DFT results

1. MnCaF₄ (No. 140), (001) biaxial strain, ε = +1.2%: PBE magnetic moment 0.83 μB per atom
2. MoTe₂ (molybdenum ditelluride), atomically thin sheet: PET-OMat-S (machine-learned potential) lowest optical phonon at the zone centre (negative if imaginary) 114.8 cm⁻¹
3. HfNb2CN2 (P3m1), +3% biaxial strain in the (0001) plane: LDA lattice constant a 3.224 Å, lattice constant c 7.437 Å, density 10.03 g/cm³, mean distance to the nearest neighbour 2.223 Å, shortest distance from C to its first shell of neighbours 2.235 Å, longest distance from C to its first shell of neighbours 2.262 Å
4. V₂AgLaO₆ (No. 123): PBEsol density of states within about 0.2 eV of the Fermi level 0.289 states/eV per atom, spin polarisation near the Fermi level 58.85 %, largest spin moment on one atom 1.008 μB
5. GaIn₃N₃As (No. 6), -1.2% axial strain in the [100] direction: LDA volume 16.6 Å³ per atom
6. Hf4ZrC4O (R3m): PBE theoretical band gap 0.00 eV
7. MnIrO₄ (No. 65): rSCAN (remark: not the ground state; doubtful) magnetic moment 0.35 μB per atom
8. AlGa₂P₂Sb (No. 156): r2SCAN volume 23.0 Å³ per atom
9. Co2Pd (I4/mcm): PBEsol magnetic moment 1.36 μB per atom
10. Ga₂InAsSb₂ (No. 156): PBEsol density of states within about 0.2 eV of the Fermi level 0.075 states/eV per atom
11. TiWO₄ (No. 65): PBEsol formation energy -2.50 eV per atom
12. Zn₂EuSb₂ (No. 164), under 6 GPa pressure: PBE volume 24.1 Å³ per atom
13. AlNbO₄ (aluminum niobate) (No. 115), in the ScNbO₄ lattice: LDA theoretical band gap 1.73 eV
14. Sn₃HfO₈ (No. 8): PBEsol mean distance from the Sn site to its first shell of neighbours 2.056 Å
15. ZnMn₃F₈ (No. 111): PBEsol volume 11.5 Å³ per atom
16. Sr2PbHf3O9 (P4/mmm): MACE-MPA-0 (machine-learned potential) elastic constant C44 77.70 GPa, Poisson's ratio (Hill average) 0.265, longitudinal speed of sound in a polycrystal 5.937 km/s, transverse speed of sound in a polycrystal 3.358 km/s, elastic Debye temperature 458.6 K